{"formula": "NaNbO₂", "sg": "P-6m2", "xc": "DFT-HSE06", "theoretical band gap [eV]": 2.14}
{"formula": "LuPd₂Al", "sg": "Fm-3m", "xc": "DFT-PBE", "theoretical band gap [eV]": 0.00}
{"formula": "TlInSe2", "sg": "Cm", "expt.": "TlInSe2 (I4/mcm): band gap = 1.2 eV (indirect)", "xc": "DFT-HSE06", "theoretical band gap [eV]": 1.99}
{"formula": "Rb₂Be₃(CN₂)₄", "sg": "C2", "xc": "DFT-HSE06", "theoretical band gap [eV]": 4.89}
{"formula": "NaAgP₂S₆", "sg": "P1", "xc": "DFT-HSE06", "theoretical band gap [eV]": 3.30}
{"formula": "Y(CN₂)I", "sg": "P2₁/m", "xc": "r²SCAN+rVV10", "theoretical band gap [eV]": 2.03}
{"formula": "Ba3Zr4O11", "sg": "Cmmm", "xc": "DFT-HSE06", "theoretical band gap [eV]": 4.48}
{"formula": "Ag₂Y₂MgTe₅", "sg": "R3m", "xc": "DFT-HSE06", "theoretical band gap [eV]": 1.62}